{"compound": "BaAg2MnO4", "space_group": "I222, no. 23", "method": "GGA-PBEsol", "mass per unit volume [g/cc]": 6.706, "average nearest-neighbor distance [Å]": 2.025, "length of lattice vector a [Å]": 5.455, "b [Å]": 6.102, "unit cell dimension c [Å]": 7.022, "average distance from the O site to its 3 nearest neighbors [Å]": 2.115}
{"compound": "LaCoO3", "space_group": "Imma, no. 74", "experimental value": "LaCoO3 (R-3c): density = 7280 kg/m³ (298 K, theoretical density from lattice constants)", "method": "GGA-PBEsol", "mass per unit volume [g/cc]": 7.558, "average nearest-neighbor distance [Å]": 2.005, "length of lattice vector a [Å]": 5.300, "b [Å]": 7.516, "unit cell dimension c [Å]": 5.424, "average distance from the Co site to its 6 nearest neighbors [Å]": 1.915}
{"compound": "Li2SOH2", "space_group": "Pm", "method": "HSE06 hybrid DFT", "mass per unit volume [g/cc]": 1.498, "average nearest-neighbor distance [Å]": 1.451}
{"compound": "Sc2HfO", "space_group": "P63/mmc, no. 194", "method": "r2SCAN meta-GGA", "mass per unit volume [g/cc]": 6.875, "average nearest-neighbor distance [Å]": 2.491, "length of lattice vector a [Å]": 3.188, "unit cell dimension c [Å]": 15.61, "average distance from the Hf site to its 12 nearest neighbors [Å]": 3.181}